Calculated properties

## GaAlP2 (P3m1)
rev-vdW-DF2 results
CBM effective mass: 0.28 m_e

## C-type lutetium pyrosilicate, +1% biaxial strain in the (001) plane
GGA-PBE results
CBM effective mass: 0.46 m_e

## trigonal Bi1 Br1 Mn2 (P3m1)
GGA-PBE results
CBM effective mass: 0.36 m_e

## monoclinic B4 Ga1 P5 (Cm), +3.6% shear strain between [001] and [010]
PBE+D3 results
CBM effective mass: 0.33 m_e

## tetragonal F4 H4 N1 Sc1 (I4/mcm)
PBE+D3(BJ) results
CBM effective mass: 0.61 m_e

## tetragonal ordered Ge0.2Si0.8C (I-4), -3% uniaxial strain along [110], other dimensions held
GGA-PBEsol results
CBM effective mass: 0.30 m_e

## Sc2AlGaSiO8 (Cm), -1% biaxial strain in the (010) plane
GGA-PBEsol results
CBM effective mass: 0.88 m_e

## trigonal Cd6 S3 Se2 Te1 (P31m)
DFT-LDA results
CBM effective mass: 0.06 m_e

## Bi4 Ge1 Sn1 Te8, atomically thin sheet, +2.4% biaxial strain in its plane
r2SCAN meta-GGA results
CBM effective mass: 0.11 m_e

## orthorhombic Al1 As1 In1 P1 (Pmm2), +1.5% shear strain between [100] and [001]
rSCAN results
CBM effective mass: 0.31 m_e

## orthorhombic Cu2 K1 Nb1 Se4 (Ama2), at 2 GPa
GGA-PBE results
remark: doubtful
CBM effective mass: 1.36 m_e

## rhombohedral Al1 In1 O3 (R3c), +0.8% biaxial strain in the (0001) plane
AM05 results
CBM effective mass: 0.28 m_e

## monoclinic Ge1 O6 Si2 (C2), -1% biaxial strain in the (001) plane
PBE+D3(BJ) results
CBM effective mass: 0.64 m_e

## orthorhombic Ba2 O9 Sr1 Ti3 (Pmm2), +1.5% shear strain between [100] and [001]
GGA-PBE results
remark: doubtful: the cells may differ in a second way, such as a distortion that only some of them made, so their differences needn't come from the stated change
CBM effective mass: 0.74 m_e

## ZrSi2O6 (C2), +1% uniaxial strain along [100]
GLLB-SC results
CBM effective mass: 0.65 m_e

## orthorhombic Ge2 Hf1 O8 Zr1 (C222)
GGA-PBE results
CBM effective mass: 0.57 m_e

## monoclinic Ge2 Mg1 N4 Pb1 (Cm), at 8 GPa
revTPSS results
CBM effective mass: 0.55 m_e

## CLYC (CLYC), +2% uniaxial strain along [110], other dimensions held
GLLB-SC results
CBM effective mass: 1.36 m_e

## monoclinic sodium silicide (C2/c), +1.6% biaxial strain in the (001) plane
GGA-PBE results
CBM effective mass: 0.29 m_e

## B-Ta2O5 (C2/c), +2.25% biaxial strain in the (010) plane
GGA-PBEsol results
remark: doubtful
CBM effective mass: 2.05 m_e

## Ga3P2N (Cc), +3% uniaxial strain along [100]
GLLB-SC results
CBM effective mass: 0.14 m_e

## double perovskite BYNO, -4.5% uniaxial strain along [111]
GGA-PBE results
CBM effective mass: 0.57 m_e

## cadmium dolomite (MgCdC2O6), +3.6% shear strain between [1-100] and [0001]
GGA-PBE results
CBM effective mass: 0.89 m_e

## orthorhombic Ba2 In1 Se5 Y1 (Cmc21), +3% biaxial strain in the (001) plane
r2SCAN meta-GGA results
CBM effective mass: 0.25 m_e